DFT results

DD-r2SCAN gives a Cl atom occupying an O lattice site in cubic Y2O3 (spin-polarized, total moment 0 μB at charge state +1 and 1 μB at charge state 0) (remark: such values missed their lab check) an E_opt (vertical), electron photoionization to the conduction band from charge 0 of 2.57 eV.
HSE06 predicts that F on O's site in monoclinic ZrO2 [P21/c] (on the O site with 3 Zr neighbours at a mean 2.09 Å, net spin 0 μB at charge +1 and 1 μB at charge 0) (remark: such energies were too low in their lab check) has an E_opt (vertical), electron photoionization to the conduction band from charge 0 of 1.03 eV.
HISS predicts that a substitutional Bi dopant neighboring a substitutional Bi dopant in Si (spin-polarized, total moment 1 μB at charge state +1 and 0 μB at charge state 0) (remark: one charge is never the lowest (negative U); it has rearranged away from the named sites; the pair isn't bound at some charges; such values missed their lab check) has an E_opt (vertical), electron photoionization to the conduction band from charge 0 of 0.74 eV and a vertical PL energy, valence band hole captured by the defect at q = 0 of 0.67 eV.
DD-r2SCAN gives a N atom occupying an O lattice site in ordered Hf0.5Zr0.5O2 [Pc, #7] (at an O site coordinated by 2 Hf and 2 Zr (mean distance 2.19 Å), magnetic moment 1 μB in charge state +6 and 0 μB in charge state +5) (remark: it has rearranged away from the named sites; one charge is never the lowest (negative U); an unsure charge correction; a lower structure may be missing; the host also self-traps holes; such values missed their lab check) a vertical absorption energy for exciting a valence band electron to the defect at charge +6 of 1.84 eV.
HISS gives interstitial Al in wurtzite AlN [P63mc] (net spin 1 μB at charge 0 and 0 μB at charge -1, in a metastable form at charge -1) (remark: such values missed their lab check) an E_opt (vertical), electron photoionization to the conduction band from charge -1 of 1.64 eV and a vertical PL energy, valence band hole captured by the defect at q = -1 of 4.98 eV.
HSE06 predicts that Ti on Si's site next to a vacancy of N in beta-Si3N4 [P63/m] (on the N site with 3 Si neighbours at a mean 1.74 Å, net spin 1 μB at charge -2 and 2 μB at charge -3) (remark: the spin is unsure; such energies were too low in their lab check) has an E_opt (vertical), electron photoionization to the conduction band from charge -3 of 0.91 eV and a vertical PL energy, valence band hole captured by the defect at q = -3 of 4.86 eV.
HISS gives Cu on La's site in hexagonal La2O3 [P-3m1] (net spin 2 μB at charge +2 and 1 μB at charge +1) (remark: it has rearranged away from the named sites; the same atoms are lower as another defect; the host also self-traps holes; such values missed their lab check) a vertical absorption energy for exciting a valence band electron to the defect at charge +2 of 2.31 eV.
r2SCAN gives Sc on Hf's site next to interstitial Cu in monoclinic HfO2 [P21/c] (net spin 0 μB at charge 0 and 1 μB at charge -1, in a metastable form at charge 0) (remark: one charge is never the lowest (negative U); such energies were too low in their lab check) an E_opt (vertical), electron photoionization to the conduction band from charge -1 of 1.47 eV.
r2SCAN gives a Si atom occupying an Al lattice site in α-Al2O3 (spin-polarized, total moment 1 μB at charge state -2 and 0 μB at charge state -3) (remark: one charge would lose its carrier to a band; such energies were too low in their lab check) an E_opt (vertical), electron photoionization to the conduction band from charge -3 of 2.56 eV and a vertical PL energy, valence band hole captured by the defect at q = -3 of 4.59 eV.
HISS gives a Si-on-C antisite defect neighboring a C monovacancy in 4H-SiC [P6_3mc, #186] (kk configuration on C sites, total magnetic moment 1 μ_B for q = -1 and 0 μ_B for q = -2) (remark: the same atoms are lower as another defect; it has rearranged away from the named sites; such values missed their lab check) an E_opt (vertical), electron photoionization to the conduction band from charge -2 of 1.21 eV and a vertical PL energy, valence band hole captured by the defect at q = -2 of 2.47 eV.
HISS gives As on O's site in bixbyite In2O3 [Ia-3] (net spin 0 μB at charge +5 and 1 μB at charge +4, in a metastable form at charge +5) (remark: it has rearranged away from the named sites; one charge is never the lowest (negative U); an unsure charge correction; such values missed their lab check) an E_opt (vertical), electron photoionization to the conduction band from charge +4 of 3.28 eV.
HISS gives a W atom occupying a Ti lattice site in rutile (TiO2) (spin-polarized, total moment 0 μB at charge state +2 and 1 μB at charge state +1) (remark: depends on the cell's size; such values missed their lab check) an E_opt (vertical), electron photoionization to the conduction band from charge +1 of 1.90 eV.
HSE06 predicts that a Ca atom occupying a Ga lattice site neighboring a Mn atom occupying a Ga lattice site in GaN (spin-polarized, total moment 4 μB at charge state -1 and 5 μB at charge state -2) (remark: the pair isn't bound at some charges; such energies were too low in their lab check) has an E_opt (vertical), electron photoionization to the conduction band from charge -2 of 1.48 eV, a vertical PL energy, valence band hole captured by the defect at q = -2 of 1.73 eV and a vertical absorption energy for exciting a valence band electron to the defect at charge -1 of 3.20 eV.
DD-r2SCAN gives a N atom occupying an O lattice site in tetragonal rutile SnO2 (spin magnetic moments of 1 and 2 μB in charge states +4 and +3, respectively, metastable in charge state +3) (remark: it has rearranged away from the named sites; the same atoms are lower as another defect; one charge is never the lowest (negative U); such values missed their lab check) an E_opt (vertical), electron photoionization to the conduction band from charge +3 of 2.23 eV and a vertical PL energy, valence band hole captured by the defect at q = +3 of 1.76 eV.
r2SCAN gives a Zr atom occupying a Ga lattice site neighboring an O monovacancy in beta-Ga2O3 (Ga site with 6 O neighbours at a mean 2.00 Å and O site with 3 Ga neighbours at a mean 1.87 Å, magnetic moment 0 μ_B at q = +1 and 1 μ_B at q = 0) (remark: the pair isn't bound at some charges; one charge would lose its carrier to a band; such energies were too low in their lab check) an E_opt (vertical), electron photoionization to the conduction band from charge 0 of 1.04 eV.
HSE06 gives a F atom occupying an O lattice site in α-BeO (spin-polarized, total moment 0 μB at charge state -1 and 1 μB at charge state -2) (remark: one charge is never the lowest (negative U); such energies were too low in their lab check) an E_opt (vertical), electron photoionization to the conduction band from charge -2 of 2.11 eV and a vertical PL energy, valence band hole captured by the defect at q = -2 of 7.46 eV.
r2SCAN gives a Sn atom occupying an In lattice site neighboring a W atom occupying an In lattice site in monoclinic InGaZnO4 [P2/m, #10] (ordered cation sublattice, on the In site of 6 O neighbours (2.19 Å mean bond length) and the In site of 6 O neighbours (2.19 Å mean bond length), net spin 1 μB at +3, 2 μB at +2, in a metastable state at +2) (remark: the pair isn't bound at some charges; such energies were too low in their lab check) an E_opt (vertical), electron photoionization to the conduction band from charge +2 of 1.13 eV and a vertical PL energy, valence band hole captured by the defect at q = +2 of 0.66 eV.
HISS predicts that a La atom occupying a Ca lattice site in cubic CaF2 [Fm-3m, #225] (spin-polarized, total moment 0 μB at charge state +1 and 1 μB at charge state 0) (remark: such values missed their lab check) has an E_opt (vertical), electron photoionization to the conduction band from charge 0 of 2.72 eV and a vertical PL energy, valence band hole captured by the defect at q = 0 of 7.88 eV.
HISS predicts that a Nb atom occupying a Ga lattice site in GaP (spin-polarized, total moment 2 μB at charge state 0 and 1 μB at charge state -1) (remark: the spin is unsure; such values missed their lab check) has an E_opt (vertical), electron photoionization to the conduction band from charge -1 of 0.13 eV and a vertical PL energy, valence band hole captured by the defect at q = -1 of 2.41 eV.
HISS gives a Se-on-Zn antisite defect in ZnSe (spin-polarized, total moment 0 μB at charge state 0 and 1 μB at charge state -1) (remark: a lower electronic state was found; such values missed their lab check) an E_opt (vertical), electron photoionization to the conduction band from charge -1 of 1.90 eV and a vertical PL energy, valence band hole captured by the defect at q = -1 of 0.96 eV.